First-principles data

## AgZn2InSe4 in I-42m
DFT-PBEsol results
θ_D from elastic constants: 218.8 K

## Cu2ZnI4 in P-42m
GFN1-xTB (tight binding) results
θ_D from elastic constants: 162.3 K

## hexagonal YAlGa in P-6m2
DFT (LDA) results
remark: doubtful: it relaxed to a cell whose proportions differ from the given one's by over 8%
θ_D from elastic constants: 418.9 K

## orthorhombic BaPb₂F₆ in Immm
DFT-PBEsol results
θ_D from elastic constants: 238.1 K